Relaxed structures from a DFT study of interstitial H near the interface of HfO2 on In-terminated InP(001)

They can include metastable forms and reference structures, such as a clean host or a free molecule. Learned potentials proposed many of the starting structures, and made any amorphous part.

A periodic cell (H3Hf40In48O91P40, net moment 1 μB), relaxed in HSE06:
222
Lattice="11.8136 0 0 0 11.8136 0 -0.8021 0.7051 27.9106" pbc="T T T"
O 1.349 1.62 0.241
In 9.151 5.596 0.172
In 11.71 8.832 0.245
In 5.289 9.319 0.269
H 9.592 10.497 0.294
In 8.781 0.205 0.622
In 11.559 3.135 0.737
In 2.736 0.156 1.154
P 7.173 4.504 1.524
P 10.061 7.496 1.649
P 4.04 7.571 1.633
P 1.337 4.844 1.69
P 6.953 10.576 1.781
P 4.326 1.924 1.883
P 1.058 10.373 2.008
P 10.042 1.728 2.164
In 5.657 6.075 2.985
In 8.49 9.016 3.092
In 2.648 3.341 3.243
In 11.56 6.086 3.218
In 5.609 0.222 3.339
In 2.67 8.927 3.33
In 8.437 3.227 3.364
In 11.506 0.151 3.471
P 7.053 7.531 4.611
P 1.249 1.723 4.732
P 4.207 4.732 4.686
P 10.012 4.683 4.742
P 9.943 10.43 4.729
P 7.054 1.683 4.833
P 1.145 7.541 4.795
P 4.094 10.527 4.755
In 5.613 9.019 6.149
In 2.638 0.209 6.234
In 8.556 0.157 6.218
In 11.49 3.15 6.171
In 5.561 3.205 6.214
In 2.688 6.111 6.212
In 8.515 6.134 6.193
In 11.476 9.043 6.221
P 1.151 4.645 7.635
P 10.041 1.643 7.673
P 4.098 1.719 7.682
P 7.049 4.653 7.699
P 4.126 7.606 7.695
P 9.997 7.581 7.684
P 7.078 10.484 7.662
P 1.129 10.552 7.686
In 8.539 3.131 9.121
In 2.591 3.193 9.137
In 11.495 6.111 9.137
In 5.601 12.012 9.07
In 5.571 6.12 9.197
In 8.557 9.045 9.188
In 2.608 9.072 9.157
In 11.478 11.993 9.216
P 4.117 10.588 10.549
P 7.063 1.628 10.576
P 1.131 1.738 10.623
P 10.021 4.612 10.571
P 4 4.689 10.642
P 1.11 7.61 10.632
P 7.09 7.57 10.651
P 10.052 10.457 10.706
In 5.501 3.112 11.956
In 5.591 9.118 12.022
In 2.651 12.075 12.017
In -0.297 3.258 12.133
In 8.581 6.047 12.115
In 8.52 11.946 12.093
In 2.507 6.167 12.203
In -0.339 8.949 12.307
P 6.95 4.568 13.391
P 9.953 1.73 13.466
P 4.093 7.744 13.499
P 1.284 10.585 13.493
P 4.117 1.686 13.569
P 7.024 10.511 13.588
P 0.944 4.801 13.723
P 10.008 7.358 13.731
In 11.317 11.889 14.712
In 2.826 3.496 14.775
In 5.616 6.191 14.779
In 8.217 2.965 14.857
In 8.4 8.918 15.053
In 2.947 9.404 15.058
In 5.696 12.125 15.094
O 10.197 10.184 15.198
O 4.006 5.112 15.576
O 9.312 4.484 15.831
O 7.122 1.54 15.895
In 10.983 6.004 15.869
O 7.059 7.244 15.865
O 4.417 10.645 16.021
H 2.07 8.823 16.395
O -0.162 11.851 16.747
O 2.477 3.168 16.794
O -0.446 7.913 16.781
O 0.974 5.617 17.138
Hf 10.759 9.88 17.09
O 8.611 9.068 17.17
O 11.072 3.032 17.458
Hf 3.21 5.146 17.458
O 4.951 1.156 17.635
O 7.052 3.577 17.724
Hf 9.051 3.969 17.76
O 6.762 11.241 17.797
O 9.001 1.89 17.94
O 2.976 7.135 17.88
Hf 7.193 7.395 17.882
O 10.358 5.702 17.963
Hf 4.778 10.892 17.978
Hf 7.023 1.516 18.177
Hf 10.945 1.149 18.336
Hf 3.246 2.056 18.31
O 4.429 3.829 18.325
O 5.45 6.281 18.348
Hf 0.941 7.485 18.287
O 5.813 8.775 18.298
O 0.669 9.501 18.287
O 9.788 11.145 18.321
O 2.892 11.793 18.489
Hf 0.157 4.295 18.688
H 1.032 2.305 18.788
O 7.888 5.575 18.866
Hf 8.106 10.213 19.038
O 2.085 4.786 19.175
Hf 6.049 4.527 19.39
Hf 4.245 7.664 19.443
O 8.521 7.947 19.384
O 9.976 4.114 19.609
O 3.981 9.777 19.557
O 0.378 11.779 19.59
Hf 1.851 10.413 19.709
O 6.3 2.572 19.881
O 7.698 12.24 19.918
Hf 9.569 6.28 19.952
O -0.221 6.947 19.961
O 2.143 8.17 19.984
O 3.235 2.532 20.237
O 10.442 1.517 20.48
O 4.117 5.652 20.523
O 6.81 9.806 20.643
O 9.489 10.139 20.611
O 0.339 4.044 20.748
O 5.018 12.097 20.716
Hf 2.333 4.295 21.157
Hf 10.951 11.48 21.234
Hf 6.78 1.389 21.431
O 4.869 8.002 21.395
O 0.541 9.886 21.386
Hf 4.982 10.204 21.447
Hf 10.273 3.3 21.475
O 6.506 5.005 21.458
O 2.833 11.094 21.515
O 9.323 5.208 21.712
Hf 0.968 7.784 21.735
Hf 3.415 1.254 21.799
O 8.264 2.736 22.056
Hf 8.218 9.891 22.14
O 1.986 2.67 22.321
Hf 5.026 6.124 22.319
O 1.817 5.966 22.379
O 8.206 7.983 22.543
O 5.04 2.078 22.583
O 6.74 11.395 22.637
O 0.431 12.268 22.614
O 9.686 11.193 22.853
O -0.456 7.717 22.997
O 2.307 8.759 22.999
O 3.943 4.523 23.095
Hf 7.878 4.616 23.141
O -0.58 3.409 23.263
Hf 1.621 10.679 23.268
O 4.642 10.186 23.438
O 2.729 0.752 23.776
Hf 0.774 2.059 23.906
O 6.53 6.054 23.855
O 4.038 6.795 24.127
O 9.094 5.941 24.317
O 8.051 9.847 24.299
O -0.05 10.024 24.34
Hf 4.639 3.005 24.427
O 6.58 3.276 24.361
Hf 2.224 5.672 24.395
Hf 8.061 7.747 24.508
O 8.983 3.439 24.583
Hf 6.259 10.883 24.635
O 2.18 3.597 24.695
O 10.841 0.915 24.761
O 0.193 5.901 24.844
O 6.003 8.467 24.799
Hf 3.739 8.801 24.778
Hf 9.891 10.802 24.822
Hf -0.101 8.047 24.943
O 5.222 0.9 24.968
O 2.47 10.368 25.128
Hf 10.44 4.671 25.177
O 1.973 7.597 25.284
O 7.961 12.043 25.295
O 9.808 8.57 25.429
Hf 7.847 2.159 25.62
Hf 5.501 6.544 25.702
Hf 3.401 12.085 25.783
O 1.435 1.231 25.92
O -0.08 3.235 25.898
O 4.992 4.614 25.995
O 4.839 10.433 26.129
O 3.721 2.389 26.417
O 7.347 6.864 26.407
Hf -0.602 1.205 26.646
O 4.171 7.751 26.647
Hf 1.856 3.281 26.672
O 2.241 5.229 26.723
O 10.674 11.08 26.781
O 9.419 2.024 26.99
O 0.251 8.214 27.11
O 9.807 5.051 27.152
O 6.763 2.273 27.325
In 2.061 7.184 27.483
In 5.138 3.47 27.817
O 3.129 11.604 27.767

A periodic cell (H2Hf40In48O91P40), relaxed in r2SCAN:
221
Lattice="11.8136 0 0 0 11.8136 0 -0.8021 0.7051 27.9106" pbc="T T T"
O 1.315 1.703 0.116
In 11.689 8.857 0.218
In 9.069 5.65 0.263
In 5.272 9.308 0.264
In 8.657 0.172 0.583
In 11.517 3.097 0.806
In 2.696 0.189 1.089
P 7.104 4.499 1.517
P 3.996 7.58 1.628
P 1.293 4.858 1.665
P 10.026 7.564 1.652
P 4.291 1.938 1.846
P 6.895 10.575 1.814
P 1.021 10.413 1.963
P 9.953 1.668 2.131
In 5.605 6.085 3.005
In 8.447 9.036 3.146
In 2.619 3.365 3.235
In 11.531 6.122 3.215
In 2.624 8.963 3.321
In 5.549 0.247 3.359
In 8.395 3.22 3.361
In 11.462 0.153 3.479
P 7.004 7.536 4.626
P 1.205 1.743 4.713
P 4.164 4.745 4.696
P 9.973 4.698 4.717
P 7.008 1.7 4.843
P 1.108 7.572 4.793
P 9.909 10.445 4.755
P 4.042 10.544 4.763
In 2.584 0.232 6.247
In 8.515 0.18 6.241
In 5.52 3.223 6.239
In 11.447 3.17 6.172
In 2.643 6.135 6.223
In 8.478 6.136 6.207
In 5.563 9.035 6.169
In 11.441 9.057 6.252
P 1.107 4.662 7.637
P 4.049 1.737 7.694
P 10 1.671 7.688
P 7.006 4.672 7.723
P 4.077 7.626 7.716
P 9.957 7.589 7.698
P 7.035 10.501 7.673
P 1.083 10.579 7.712
In 5.558 12.031 9.081
In 8.495 3.148 9.151
In 2.539 3.208 9.15
In 5.519 6.138 9.225
In 11.46 6.124 9.152
In 2.568 9.101 9.187
In 8.52 9.066 9.199
In 11.434 12.024 9.249
P 7.008 1.645 10.608
P 9.993 4.622 10.592
P 4.08 10.621 10.582
P 1.094 1.764 10.667
P 3.937 4.702 10.672
P 1.064 7.632 10.654
P 7.049 7.593 10.662
P 9.996 10.491 10.732
In 5.426 3.113 11.98
In 5.572 9.157 12.036
In 8.546 6.068 12.101
In 8.468 11.972 12.132
In 2.621 12.105 12.061
In -0.337 3.275 12.174
In 2.46 6.197 12.227
In 11.431 8.986 12.312
P 6.916 4.573 13.372
P 9.917 1.748 13.515
P 4.081 7.757 13.503
P 1.256 10.6 13.527
P 6.951 10.565 13.649
P 4.051 1.73 13.675
P 9.922 7.425 13.717
P 0.868 4.855 13.789
In 5.643 6.231 14.749
In 2.744 3.57 14.818
In 11.292 11.908 14.751
In 8.159 3 14.867
In 8.368 8.97 15.043
In 2.893 9.368 15.079
O 10.202 10.176 15.248
In 5.628 12.158 15.176
O 4.063 5.114 15.616
In 10.955 6.068 15.727
O 9.232 4.541 15.841
O 7.195 1.483 15.928
O 7.094 7.242 15.855
O 4.346 10.592 16.094
H 1.976 8.558 16.267
O -0.443 7.847 16.841
O -0.077 11.763 16.776
O 2.351 3.342 16.911
O 1.222 5.668 17.034
O 11.051 2.894 17.104
Hf 10.813 9.832 17.111
O 8.633 9.007 17.182
Hf 3.354 5.212 17.463
O 4.922 1.172 17.578
O 7.137 3.538 17.658
Hf 9.2 3.907 17.725
O 6.769 11.215 17.763
O 10.574 5.572 17.88
O 3.109 7.169 17.927
Hf 7.346 7.301 17.86
Hf 4.771 10.953 18.001
Hf 7.098 1.478 18.128
O 9.078 1.887 18.117
Hf 0.45 4.06 18.16
O 0.801 9.418 18.239
Hf 11.077 1.104 18.343
O 4.45 3.817 18.34
O 5.568 6.204 18.296
Hf 1.013 7.401 18.3
O 9.809 11.077 18.326
Hf 3.155 2.045 18.365
O 6.032 8.678 18.398
O 2.909 11.79 18.583
O 1.054 2.192 18.793
O 8.092 5.413 18.867
Hf 8.106 10.14 19.003
Hf 6.167 4.458 19.32
O 1.916 4.854 19.41
Hf 4.404 7.653 19.431
O 8.687 7.806 19.37
O 4.064 9.732 19.523
O 10.579 3.982 19.601
O 0.378 11.6 19.585
Hf 1.901 10.309 19.714
O 6.359 2.519 19.828
Hf 9.774 6.187 19.891
O 7.706 12.142 19.902
O -0.156 7.016 20.007
O 2.237 8.121 20.023
O 3.47 2.56 20.245
O 10.406 1.323 20.459
O 4.244 5.674 20.488
O 6.831 9.735 20.639
O 9.493 10.007 20.604
O 5.023 12.042 20.633
Hf 2.732 4.332 21.188
Hf 10.961 11.328 21.201
Hf 6.753 1.288 21.372
Hf 10.071 3.077 21.358
O 6.602 5.012 21.417
O 4.917 7.998 21.434
O 0.593 9.786 21.407
Hf 5.011 10.169 21.456
O 2.883 11.019 21.519
O 9.346 5.097 21.589
Hf 3.417 1.198 21.749
Hf 1.015 7.712 21.717
O 8.194 2.661 22.024
O 1.986 2.687 22.144
Hf 8.211 9.815 22.126
Hf 5.165 6.148 22.331
O 1.803 5.837 22.354
O 5.049 1.969 22.561
O 8.157 7.917 22.571
O 6.717 11.332 22.597
O 0.465 12.185 22.557
O -0.498 3.223 22.816
O 9.672 11.128 22.826
O 4.112 4.446 22.889
O -0.417 7.663 22.997
O 2.366 8.695 23.011
Hf 7.938 4.629 23.096
Hf 1.645 10.625 23.251
O 4.647 10.18 23.452
O 2.722 0.765 23.726
Hf 0.782 2.035 23.754
O 6.57 5.996 23.875
O 4.015 6.689 24.121
O 6.646 3.261 24.298
O 9.12 5.953 24.307
O 8.007 9.827 24.32
O -0.05 10.015 24.325
Hf 4.691 2.964 24.383
Hf 2.15 5.677 24.406
O 9.107 3.453 24.471
Hf 8.031 7.734 24.543
O 2.27 3.596 24.568
Hf 6.248 10.912 24.622
O 10.821 0.906 24.663
O 5.951 8.366 24.755
Hf 3.745 8.748 24.752
Hf 9.865 10.8 24.794
O 5.219 0.903 24.939
O 0.139 5.885 24.884
Hf -0.124 8.057 24.935
O 2.489 10.34 25.114
O 7.989 12.094 25.183
Hf 10.364 4.741 25.349
O 1.948 7.588 25.288
O 9.788 8.574 25.428
Hf 7.93 2.195 25.561
O -0.042 3.227 25.616
Hf 5.478 6.495 25.722
Hf 3.391 12.069 25.76
O 1.435 1.196 25.879
O 5.009 4.548 25.93
O 4.871 10.421 26.122
O 3.712 2.368 26.37
O 7.333 6.835 26.416
Hf -0.6 1.232 26.537
Hf 1.853 3.256 26.552
O 4.153 7.707 26.644
O 2.224 5.207 26.655
O 10.652 11.123 26.747
O 9.492 2.179 26.908
O 0.219 8.215 27.095
O 6.772 2.277 27.233
O 9.754 5.097 27.238
In 2.022 7.161 27.499
O 3.122 11.609 27.735
In 5.121 3.439 27.788
H 8.581 11.254 27.845

A periodic cell (H5Hf80In96O182P80, charge +1), relaxed in HSE06:
443
Lattice="11.8136 11.8136 0 -11.8136 11.8136 0 -0.8021 0.7051 27.9106" pbc="T T T"
O 1.327 1.705 0.091
H -2.356 10.517 0.099
O 1.34 13.451 0.232
In -2.713 17.446 0.237
In -0.093 20.682 0.214
In -2.75 5.661 0.255
In -0.1 8.842 0.265
In 5.291 9.325 0.281
In -6.541 9.357 0.27
In -3.112 11.99 0.638
In 8.618 11.984 0.604
In -0.294 3.103 0.8
In -0.28 14.93 0.81
In -9.115 12.018 1.088
In 2.734 11.97 1.153
P -4.662 16.302 1.535
P 7.137 16.303 1.543
P 4.034 7.566 1.625
P -1.749 19.355 1.641
P 4.022 19.401 1.607
P 1.307 4.828 1.678
P -1.766 7.533 1.673
P 1.32 16.652 1.691
P 6.918 10.544 1.85
P -4.902 10.569 1.823
P -7.509 13.735 1.868
P 4.321 13.731 1.883
P 1.058 10.379 2.011
P 1.05 22.222 1.966
P 9.978 13.459 2.113
P -1.814 13.494 2.166
In 5.638 6.062 3.004
In 5.616 17.89 2.999
In -3.35 9.017 3.138
In 8.489 8.994 3.145
In 2.633 3.343 3.246
In -0.265 6.089 3.226
In -0.263 17.915 3.22
In 2.663 8.919 3.338
In 2.633 15.148 3.252
In 2.649 20.76 3.312
In -6.244 12.044 3.366
In 5.582 12.04 3.385
In -3.39 15.023 3.38
In 8.432 15.006 3.362
In -0.324 11.949 3.489
In 11.478 11.948 3.47
P -4.789 7.516 4.619
P 7.038 7.505 4.627
P 1.227 1.71 4.714
P -1.81 4.661 4.724
P 4.191 4.717 4.692
P -1.885 10.423 4.749
P 1.233 13.525 4.733
P -1.811 16.493 4.73
P 4.187 16.537 4.693
P 1.137 7.532 4.797
P 9.941 10.418 4.75
P -7.749 10.521 4.759
P 4.076 10.509 4.772
P -4.78 13.49 4.844
P 1.138 19.366 4.784
P 7.05 13.489 4.85
In -0.331 3.137 6.172
In -3.315 6.107 6.186
In 2.671 6.095 6.221
In -6.228 9.011 6.158
In -0.352 9.027 6.231
In 5.6 8.999 6.166
In -9.203 12.015 6.24
In -3.277 11.965 6.234
In 2.617 12.009 6.245
In 8.549 11.958 6.238
In -6.27 15.006 6.233
In -0.34 14.958 6.173
In 5.549 15.012 6.225
In -3.309 17.92 6.209
In 2.667 17.925 6.213
In -0.342 20.842 6.242
P 1.142 4.623 7.643
P 1.143 16.444 7.632
P -1.832 7.553 7.676
P 4.113 7.579 7.705
P -4.758 10.473 7.666
P 1.113 10.534 7.694
P 7.077 10.457 7.668
P 10.044 13.443 7.678
P -7.741 13.52 7.69
P -1.789 13.451 7.68
P 4.088 13.515 7.681
P -4.778 16.445 7.718
P 7.04 16.454 7.706
P -1.82 19.367 7.691
P 4.104 19.412 7.703
P 1.121 22.353 7.703
In -0.335 6.09 9.128
In -6.237 11.997 9.072
In 5.594 11.989 9.056
In -3.292 14.921 9.141
In 8.538 14.928 9.113
In 2.583 14.987 9.13
In -0.323 17.898 9.139
In 2.576 3.173 9.153
In 5.551 6.093 9.211
In -3.276 9.019 9.168
In 2.594 9.048 9.153
In -0.344 11.987 9.214
In 11.48 11.983 9.229
In 5.549 17.919 9.193
In -3.259 20.829 9.189
In 2.596 20.873 9.177
P 4.116 10.555 10.541
P -1.8 4.596 10.576
P -4.747 7.558 10.644
P 1.091 7.585 10.635
P -7.716 10.586 10.577
P -4.788 13.426 10.6
P 7.066 13.416 10.561
P 1.136 13.53 10.632
P -1.784 16.391 10.582
P 3.986 16.482 10.647
P 1.111 19.383 10.65
P 1.123 1.727 10.662
P 3.976 4.67 10.679
P -1.779 10.437 10.683
P -4.728 19.348 10.655
P -1.748 22.236 10.704
In 5.499 14.897 11.916
In -6.241 9.1 12.013
In 5.582 9.083 12
In 8.529 11.916 12.049
In 2.663 12.042 11.999
In -6.352 14.899 11.99
In -0.314 3.249 12.142
In -3.266 6.024 12.078
In -3.314 11.906 12.059
In -9.171 12.068 12.055
In -0.275 15.05 12.137
In -3.234 17.823 12.092
In 2.477 6.155 12.21
In 2.499 17.938 12.22
In -0.359 8.943 12.269
In -0.338 20.721 12.296
P -1.829 13.468 13.424
P 9.949 13.512 13.45
P -4.831 16.32 13.399
P 6.935 16.354 13.374
P -7.718 7.712 13.511
P 4.09 7.707 13.508
P -10.523 10.535 13.519
P 1.301 10.539 13.481
P -4.821 10.507 13.594
P 7.045 10.468 13.552
P 4.165 13.445 13.558
P -1.883 7.391 13.688
P -7.76 13.525 13.67
P -1.819 19.135 13.725
P 0.888 4.815 13.785
P 0.96 16.56 13.785
In -0.47 11.838 14.697
In 2.856 15.22 14.742
In -6.177 17.955 14.721
In -0.495 23.68 14.683
In -6.191 6.16 14.771
In -3.53 14.69 14.807
In 8.215 14.76 14.81
In -9.08 15.338 14.867
In -3.444 8.913 15.017
In 2.968 9.391 15.048
In 5.781 12.092 15.028
In -3.391 20.699 14.983
In -8.849 9.373 15.066
In -6.123 12.121 15.068
O -1.613 10.146 15.186
O -1.623 21.984 15.185
O 4.036 5.084 15.633
O 4.02 16.863 15.581
In -0.81 6.072 15.666
O -2.496 4.442 15.801
O -2.337 16.098 15.826
In -0.779 17.798 15.753
O -4.738 18.992 15.832
O -4.754 7.185 15.9
O -4.665 13.327 15.899
O 7.242 13.274 15.898
O 4.483 10.621 15.991
O -7.402 10.632 16.06
H 2.151 20.506 16.42
H 2.149 8.897 16.461
O -0.179 11.792 16.749
O -0.385 19.702 16.739
O -0.126 23.582 16.727
O -0.382 7.883 16.764
O 2.596 14.836 16.808
O 2.333 3.297 16.984
O 1.242 5.688 17.041
Hf -1.04 21.635 17.045
Hf -1.063 9.83 17.062
O 1.01 17.446 17.114
O -3.191 20.816 17.139
O -0.64 2.869 17.203
O -3.158 9.027 17.156
Hf 3.147 16.87 17.41
Hf 3.344 5.249 17.482
O 5.104 12.93 17.584
O -6.823 12.989 17.644
Hf -2.565 3.913 17.694
O 7.208 15.329 17.683
O -4.794 15.424 17.671
Hf -2.846 15.847 17.73
O -1.186 5.576 17.808
O 6.844 11.178 17.771
O -5.007 11.264 17.75
Hf -4.608 19.197 17.812
O 3.036 7.204 17.922
Hf -4.507 7.392 17.894
Hf 4.856 10.844 17.924
O -2.725 13.806 17.869
O -0.125 14.627 17.881
O -1.519 17.511 17.851
O 3.113 18.848 17.888
Hf -6.983 10.889 17.986
Hf -4.744 13.336 18.114
Hf 7.157 13.252 18.137
O 9.128 13.698 18.069
Hf 0.433 4.189 18.204
Hf 1.058 19.334 18.189
O 0.717 21.317 18.245
Hf -0.79 1.058 18.307
Hf 0.98 7.485 18.286
O -5.818 8.83 18.302
O 5.833 8.763 18.263
O 0.671 9.497 18.314
O -2.049 11.096 18.3
O 9.828 11.072 18.331
Hf 3.492 13.831 18.279
Hf -8.509 13.871 18.349
O -7.375 15.65 18.349
O 4.527 15.72 18.333
O -6.383 18.076 18.274
O 2.973 11.802 18.441
Hf -0.901 12.859 18.362
O -8.867 11.797 18.539
O -6.121 6.325 18.618
O -3.644 5.428 18.814
Hf 0.094 16.328 18.754
O -3.944 17.406 18.849
O 1.051 2.232 18.998
Hf 8.142 10.137 19.031
Hf -3.733 10.195 19.017
O 2.079 16.498 19.146
Hf 6.259 16.266 19.296
O 1.937 4.855 19.428
Hf 4.306 7.711 19.44
O -3.147 7.853 19.383
Hf -5.744 16.358 19.407
O -3.303 19.745 19.369
Hf -7.51 7.614 19.493
O -7.777 9.727 19.534
O 4.029 9.795 19.537
O -1.235 4.072 19.624
O -11.421 11.687 19.605
O 0.45 11.851 19.595
O -1.882 15.955 19.567
Hf -9.917 10.366 19.697
Hf 1.899 10.424 19.675
O 6.307 14.303 19.793
O -0.174 18.618 19.816
Hf -2.07 6.225 19.92
O -4.088 12.237 19.858
O 7.72 12.175 19.917
H -10.74 13.868 19.946
O -5.422 14.411 19.853
Hf -2.258 18.099 19.946
O 2.158 19.968 19.947
O -0.165 7.026 19.979
O 2.207 8.201 19.994
O 3.165 14.295 20.188
O -8.338 14.37 20.244
O -1.398 1.378 20.453
O 4.271 5.665 20.488
O -1.401 13.277 20.484
O -4.965 9.783 20.644
O 6.797 9.775 20.622
O -2.316 10.138 20.597
O 3.921 17.588 20.608
O -2.326 21.83 20.628
O -6.753 12.07 20.673
O 4.991 12.101 20.685
O 0.327 15.853 20.74
Hf 2.326 16.101 21.142
Hf 2.732 4.356 21.234
Hf -0.839 11.449 21.246
Hf -0.871 23.171 21.209
Hf -1.786 3.123 21.364
O -6.887 8.014 21.428
O 4.883 8.017 21.417
O 0.572 9.878 21.361
Hf -6.791 10.18 21.445
Hf 6.708 13.136 21.382
Hf -4.989 13.19 21.395
Hf -1.538 15.083 21.437
O 6.476 16.802 21.399
O -5.21 16.868 21.447
O 0.575 21.635 21.365
Hf 4.983 10.214 21.459
O -8.939 11.06 21.497
O 2.85 11.078 21.51
O -2.54 5.131 21.58
Hf 1.01 7.789 21.711
O -2.446 17.038 21.704
Hf 1.019 19.547 21.724
Hf -8.332 13.027 21.765
Hf 3.386 13.067 21.798
O 8.15 14.516 22.006
Hf 8.176 9.848 22.141
Hf -3.567 9.877 22.137
O -9.866 14.488 22.073
O -3.53 14.55 22.051
O 1.807 5.886 22.331
O 1.996 14.483 22.32
Hf 5.01 17.918 22.306
O 1.759 17.724 22.415
Hf -6.648 17.996 22.358
O -11.37 12.201 22.549
O -3.585 7.979 22.565
O -5.055 11.383 22.611
O 6.7 11.365 22.593
O 0.448 12.244 22.615
O -6.715 13.828 22.565
O 5.024 13.882 22.565
O -3.693 19.76 22.567
O -0.518 3.237 22.792
O 9.654 11.14 22.824
O -2.104 11.178 22.851
O -7.701 16.271 22.872
O -0.439 19.523 22.946
O -0.397 7.712 22.996
O 2.357 8.744 22.986
O 2.331 20.536 22.967
Hf -3.945 4.656 23.116
O 3.96 16.315 23.092
Hf -3.868 16.427 23.146
Hf -10.187 10.649 23.227
O -0.585 15.129 23.181
Hf 1.641 10.667 23.274
O -7.16 10.194 23.431
O 4.654 10.187 23.453
Hf 0.768 2.051 23.743
O -9.094 12.622 23.702
O -5.284 6.057 23.838
O 2.717 12.535 23.772
Hf 0.761 13.87 23.9
O -5.257 17.8 23.898
O 3.995 6.686 24.126
O 4.028 18.593 24.117
O -2.736 5.958 24.304
O 7.983 9.845 24.321
O -3.776 9.862 24.303
O -0.045 10.039 24.345
O -5.182 15.06 24.342
O 6.62 15.122 24.335
O -2.702 17.782 24.345
O -0.054 21.833 24.306
O -2.74 3.478 24.449
Hf 2.109 5.714 24.41
Hf -7.116 14.786 24.407
Hf 4.656 14.835 24.429
Hf 2.207 17.475 24.416
O 2.244 3.623 24.532
Hf -3.778 7.771 24.524
Hf -3.79 19.551 24.545
Hf -5.558 10.903 24.621
Hf 6.236 10.964 24.631
O -2.783 15.286 24.599
O -0.99 0.909 24.653
O 5.928 8.339 24.745
O 2.189 15.398 24.69
O -5.822 8.456 24.792
Hf -8.069 8.789 24.77
Hf 3.749 8.757 24.753
Hf -1.935 10.828 24.835
O -0.976 12.724 24.769
Hf -1.944 22.61 24.793
O 0.096 5.917 24.876
O -6.609 12.725 24.942
O 5.197 12.737 24.942
O 0.166 17.718 24.871
Hf -0.117 19.857 24.91
Hf -0.128 8.085 24.953
O 2.5 10.341 25.13
O -9.337 10.378 25.073
O 7.976 12.125 25.166
Hf -1.481 4.754 25.345
O 1.934 7.612 25.266
O -3.844 12.073 25.253
Hf -1.403 16.533 25.31
O 1.958 19.423 25.265
O -2.028 8.589 25.429
O -2.02 20.41 25.389
O -0.057 3.248 25.593
Hf -3.918 13.989 25.636
Hf 7.92 14.031 25.57
Hf -6.324 6.533 25.697
Hf -6.342 18.313 25.736
Hf -8.433 12.092 25.75
Hf 3.386 12.082 25.787
O -10.394 13.044 25.835
O 1.438 13.033 25.936
O -0.07 15.05 25.852
O -6.804 16.362 25.975
O 4.994 16.412 25.974
O -6.979 10.444 26.115
O 4.89 10.434 26.135
O -4.477 6.847 26.409
O -8.123 14.2 26.36
O 3.722 14.204 26.415
O -4.497 18.687 26.434
Hf -0.61 1.252 26.522
Hf 1.838 3.275 26.518
O 2.195 5.235 26.616
O -7.653 7.738 26.621
O 4.13 7.71 26.632
Hf -0.6 13.029 26.657
Hf 1.854 15.092 26.67
O 2.232 17.05 26.699
O -1.172 22.951 26.749
O -1.151 11.09 26.793
O -2.313 2.225 26.874
O -2.365 13.892 26.993
O 0.233 8.217 27.108
O 0.228 20.045 27.07
O -2.064 5.105 27.244
O -2.036 16.894 27.226
O -5.066 14.066 27.303
O 6.772 14.099 27.251
In 2.032 7.175 27.498
In 2.032 19.004 27.479
O -8.71 11.629 27.722
H 8.542 11.307 27.773
O 3.131 11.599 27.762
In -6.688 15.257 27.828
In 5.141 15.275 27.816
